DFT results

| crystal | space group | system | theory | remark | ω$_{max}$(Γ) [cm^-1] |
|---|---|---|---|---|---|
| silver copper titanium telluride Ag$_2$Cu$_2$TiTe$_4$ | I$\bar{4}$2m | -0.75% (001) biaxial strain | PET-MAD-S 1.6 (machine-learned potential) | without LO-TO splitting | 268 |
| ordered Hf$_{0.25}$Zr$_{0.75}$F$_2$ | R3m | - | r2SCAN+D3(BJ) | without LO-TO splitting | 462 |
| ordered Mg$_{0.2}$Zn$_{0.8}$O | I$\bar{4}$m2 | - | HSE06 | without LO-TO splitting | 632 |
| In$_4$CdAs$_4$S | R3m | - | PBEsol | without LO-TO splitting | 296 |
| PtTiS$_2$Se$_2$ | Cm | - | rev-vdW-DF2 | without LO-TO splitting | 402 |
| lanthanum oxide La$_4$O | Pm$\bar{3}$m | ε$_{biax}$ = -2.4% in the (110) plane, all other strains zero | PET-OMat-S (machine-learned potential) | without LO-TO splitting | 295 |
| intermetallic Rh$_3$IrAl$_4$ | P4/mmm | - | PBEsol | without LO-TO splitting | 423 |
| cubic perovskite barium zirconium sulfide | - | - | LDA | without LO-TO splitting | 354 |
| intermetallic Hf$_2$V$_3$Ni | R$\bar{3}$m | - | PET-OMat-S (machine-learned potential) | without LO-TO splitting | 296 |
| intermetallic TiCo$_5$ | P$\bar{6}$2m | - | PET-OMat-S (machine-learned potential) | without LO-TO splitting | 264 |
| ordered LaAl$_{0.5}$Ga$_{0.5}$O$_3$ | R$\bar{3}$ | - | PBEsol | without LO-TO splitting | 729 |
| molybdenum boride Mo$_3$B$_4$ | Immm | in the Ta$_3$B$_4$ lattice | PBEsol | without LO-TO splitting | 721 |
| BiHg$_3$ClI$_2$ | Pm | - | r²SCAN | without LO-TO splitting | 193 |
| Cu$_3$Mg$_3$S$_4$Te$_2$ | P3m1 | under 1 GPa | PBEsol | without LO-TO splitting | 410 |
| intermetallic Sc$_2$RuNi | P4/mmm | under 20 GPa | r²SCAN | without LO-TO splitting | 372 |
| intermetallic CaZn$_2$Sn | Fm$\bar{3}$m | - | HSE06 | without LO-TO splitting | 183 |
| calcium yttrium cobalt germanide CaYCo$_2$Ge$_2$ | P$\bar{3}$m1 | - | HSEsol | without LO-TO splitting | 250 |
| Mg3NBi | Pm-3m | at 15 GPa | r²SCAN | without LO-TO splitting | 566 |
| Ba3Se2Te | P-3m1 | - | LDA | without LO-TO splitting | 151 |
| In3GaAlSb5 | R3m | - | PBEsol | without LO-TO splitting | 308 |
| intermetallic Co$_7$Ga | Fm$\bar{3}$m | - | r²SCAN | without LO-TO splitting | 303 |
| gallium aluminum antimonide Ga$_2$AlSb$_3$ | P6$_3$mc | - | PBEsol | without LO-TO splitting | 323 |
| cobalt silicide Co$_3$Si | Pm$\bar{3}$m | -0.75% (111) biaxial strain | SevenNet-l3i5 (machine-learned potential) | without LO-TO splitting | 306 |
| intermetallic Ni$_2$AgAu | P2/m | - | EAM (force field) | without LO-TO splitting | 231 |
| intermetallic MgHfPd$_2$ | Fm$\bar{3}$m | - | SevenNet-0 (machine-learned potential) | without LO-TO splitting | 238 |
| intermetallic WRu$_2$Co | P4/mmm | - | PET-OMat-S (machine-learned potential) | without LO-TO splitting | 206 |
| tungsten hafnium oxide WHfO$_4$ | Imm2 | in the WTiO$_4$ lattice | r²SCAN | without LO-TO splitting | 993 |
| SnPbSSe | R3m | ε$_{biax}$ = +2.4% in the (0001) plane, all other strains zero | r²SCAN | doubtful: the cells may differ in a second way, such as a distortion that only some of them made, so their differences needn't come from the stated change; without LO-TO splitting | 217 |
| SrPtP | P-6m2 | - | HSE06 | without LO-TO splitting | 312 |
| YZr2Al | P4/mmm | - | HSE12 | without LO-TO splitting | 230 |
| Li2AgAs | P63/mmc | - | HSE06 | without LO-TO splitting | 446 |
| lutetium scandium tungsten oxide Lu$_5$ScWO$_{12}$ | P1 | - | PET-OMAD-S (machine-learned potential) | without LO-TO splitting | 775 |